compound	space group	method	relative mass loss Δm/m0 for the first O₂ release step [%]
YTiNbO₆	#33	r2SCAN+U	1.6
Ca₂RhIrO₆	#12	r2SCAN	1.1
CuIrO4	Cmmm	r2SCAN	1.7
UTa₂O₇	#74	r2SCAN+U	0.7
LiNiSnO₄	#74	r2SCAN+U	3.2
Ca₄Ti₄O₁₁	#1	r2SCAN+U	3.0
La₅Sn₂O₁₂	#12	r2SCAN	0.7
Li₂V₂Si₂O₉	#60	r2SCAN+U	1.7
double perovskite La₂ZnIrO₆	-	r2SCAN	1.3
Ti₃O₅	#12	r2SCAN+U	3.6
MnIrO4	I41md	r2SCAN	10.3
Ni₃Ga₂TiO₈	#166	r2SCAN	3.3
MgMnTi2O6	R3	r2SCAN+U	7.7
HgCd₃O₄	#31	r2SCAN	2.7